{"formula": "HfNiSi₂", "sg": "Pmn2₁, #31", "xc": "HISS+SOC", "electronic DOS in a window of about ±0.2 eV centered on the Fermi energy [states/eV per atom]": 0.192}
{"formula": "MgPt5Sn", "sg": "P4/mmm", "xc": "rVV10", "electronic DOS in a window of about ±0.2 eV centered on the Fermi energy [states/eV per atom]": 0.720, "isotropic shear modulus μ (Hill approximation) [GPa]": 60.29, "Young's modulus E in the Hill approximation [GPa]": 160.1, "elastic stiffness c11 [GPa]": 215.9, "elastic stiffness c12 [GPa]": 134.2, "elastic stiffness c13 [GPa]": 121.6}
{"formula": "Ca4MgIn3", "sg": "R-3m", "xc": "r2SCAN", "electronic DOS in a window of about ±0.2 eV centered on the Fermi energy [states/eV per atom]": 0.439, "isotropic shear modulus μ (Hill approximation) [GPa]": 22.78, "Young's modulus E in the Hill approximation [GPa]": 56.23, "elastic stiffness c11 [GPa]": 77.58, "elastic stiffness c12 [GPa]": 19.36, "elastic stiffness c13 [GPa]": 8.84}
{"formula": "Rh3PtCu3", "sg": "R3m", "case": "on the lattice of Co3PtCu3", "xc": "PBEsol", "electronic DOS in a window of about ±0.2 eV centered on the Fermi energy [states/eV per atom]": 1.195}
{"formula": "La₂Ni₂In", "sg": "P4/mbm, #127", "case": "+3.6% biaxial strain in the (100) plane", "xc": "PBEsol", "electronic DOS in a window of about ±0.2 eV centered on the Fermi energy [states/eV per atom]": 0.742, "strain energy [meV atom⁻¹]": 15.27, "mean in-plane stress σ∥ (positive = tensile) [GPa]": 3.038}
{"formula": "Lu₅Se₄P", "sg": "I4/mmm, #139", "xc": "r2SCAN+D3(BJ)", "electronic DOS in a window of about ±0.2 eV centered on the Fermi energy [states/eV per atom]": 0.343}
{"formula": "TiNbCo₅Ni", "sg": "Pmm2, #25", "xc": "MS1", "remark": "doubtful: the cells may be in different spin or electronic states, so their differences needn't come from the stated change", "electronic DOS in a window of about ±0.2 eV centered on the Fermi energy [states/eV per atom]": 0.403}
{"formula": "Zr₂MoGe₂", "sg": "P4/mbm, #127", "case": "+3% biaxial strain in the (100) plane, other dimensions held", "xc": "PBEsol", "remark": "doubtful: the k-mesh, or the interpolation on it, may be too coarse", "electronic DOS in a window of about ±0.2 eV centered on the Fermi energy [states/eV per atom]": 0.333}
{"formula": "AuPt5", "sg": "C2/m", "case": "at 16 GPa", "xc": "r2SCAN", "electronic DOS in a window of about ±0.2 eV centered on the Fermi energy [states/eV per atom]": 1.296}
{"formula": "La₅InSe₄", "sg": "I4/m, #87", "case": "-1% uniaxial strain along [110]", "xc": "PBEsol", "electronic DOS in a window of about ±0.2 eV centered on the Fermi energy [states/eV per atom]": 0.485, "strain energy [meV atom⁻¹]": 0.736, "applied uniaxial stress (σ > 0 for tension) [GPa]": -0.796}
{"formula": "BaCuZn₂", "sg": "Cmcm, #63", "xc": "LDA", "electronic DOS in a window of about ±0.2 eV centered on the Fermi energy [states/eV per atom]": 0.498}
{"formula": "BaMgIn3", "sg": "I-4m2", "case": "at 2 GPa", "xc": "HSEsol", "electronic DOS in a window of about ±0.2 eV centered on the Fermi energy [states/eV per atom]": 0.253}
{"formula": "VPb₂", "sg": "P6₂22, #180", "xc": "r2SCAN+rVV10", "remark": "not the ground state", "electronic DOS in a window of about ±0.2 eV centered on the Fermi energy [states/eV per atom]": 1.129, "spin polarisation near the Fermi level [%]": 52.28, "highest spin moment of any atom [μB]": 3.114}
{"formula": "tetragonal SrCuO₂", "xc": "r2SCAN", "electronic DOS in a window of about ±0.2 eV centered on the Fermi energy [states/eV per atom]": 0.174, "⟨vF⟩ [10⁵ m/s]": 6.909}
{"formula": "NbMoRu₂Co₄", "sg": "Cmmm, #65", "xc": "PBEsol", "electronic DOS in a window of about ±0.2 eV centered on the Fermi energy [states/eV per atom]": 0.958}
{"formula": "Ti3CrN4", "sg": "R-3m", "xc": "rMS-RPBEl", "electronic DOS in a window of about ±0.2 eV centered on the Fermi energy [states/eV per atom]": 0.328, "spin polarisation near the Fermi level [%]": -21.46, "highest spin moment of any atom [μB]": 2.398}